DFT results

PBEsol predicts that Hf$_{2}$CsN$_{3}$ (space group P$\bar{3}$m1) has an enthalpy of formation of -1.5 eV/atom.
r²SCAN gives NiYAs (space group P6$_{3}$/mmc) an enthalpy of formation of -1.2 eV/atom.
PET-OMAD-S+D3(BJ) (machine-learned potential) gives HgHCl (space group P1) an enthalpy of formation of -0.3 eV/atom.
rVV10 gives PtNbHfSe$_{6}$ (space group P3m1) an enthalpy of formation of -0.8 eV/atom.
GAM predicts that NiMn$_{3}$ (space group Pm$\bar{3}$m) (remark: doubtful: a missing or small moment may come from starting with too little spin, or none) has an enthalpy of formation of 0.5 eV/atom.
HSE06 predicts that tetragonal AgCuIn2Te4 (space group I-42m, #121) (remark: doubtful: it includes the strain energy of another functional's geometry) has an enthalpy of formation of -0.4 eV/atom.
LDA gives GaNiPdTi (space group F$\bar{4}$3m) an enthalpy of formation of -0.6 eV/atom.
r²SCAN+SOC gives Lu2AsTe (space group R3m) an enthalpy of formation of -1.5 eV/atom.
r²SCAN+rVV10 predicts that BaAl2SnO6 (space group P-3m1) (remark: doubtful: it includes the strain energy of another functional's geometry) has an enthalpy of formation of -2.6 eV/atom.
PBEsol gives Sr4Te3 (space group R-3m) an enthalpy of formation of -1.4 eV/atom.
SevenNet-0 (machine-learned potential) gives CaIrSi3 (space group I4mm) an enthalpy of formation of -0.7 eV/atom.
optB88-vdW predicts that Sn$_{3}$TaS$_{5}$Se$_{3}$ (space group Pm) has an enthalpy of formation of -0.6 eV/atom.
HSE06 gives SnCo$_{2}$Ge$_{2}$ (space group P$\bar{3}$m1) an enthalpy of formation of 0.2 eV/atom.
HSE06 gives Al$_{2}$In$_{3}$N$_{2}$As$_{3}$ (space group R3m) an enthalpy of formation of -0.1 eV/atom.
LDA predicts that Al$_{4}$NiGe (space group P4/mmm) has an enthalpy of formation of -0.3 eV/atom.
SCAN gives Co2Si2Ge (space group P-3m1) an enthalpy of formation of -0.3 eV/atom.
WC predicts that Zn$_{2}$Hg$_{2}$CdSe$_{5}$ (space group I$\bar{4}$m2) (remark: doubtful: it includes the strain energy of another functional's geometry) has an enthalpy of formation of -0.4 eV/atom.
PBEsol gives Sn$_{4}$Cs$_{4}$Br$_{5}$Cl$_{7}$ (space group Pm) an enthalpy of formation of -1.4 eV/atom.
HSE06 gives PdPtNb$_{2}$ (space group P4/mmm) an enthalpy of formation of -0.6 eV/atom.
SevenNet-l3i5 (machine-learned potential) gives ZrCd$_{2}$O$_{4}$ (space group Pbam) an enthalpy of formation of -2.0 eV/atom.
PBEsol gives NbTa$_{3}$AsP$_{3}$ (space group Cm) an enthalpy of formation of -0.9 eV/atom.
r²SCAN gives TlAuScLi (space group F$\bar{4}$3m) an enthalpy of formation of -0.5 eV/atom.
LDA gives PbSnSi$_{2}$O$_{8}$ (space group Cmm2) an enthalpy of formation of -2.2 eV/atom.
HSE06 predicts that SnRhBaGe$_{2}$ (space group I4mm) has an enthalpy of formation of -0.6 eV/atom.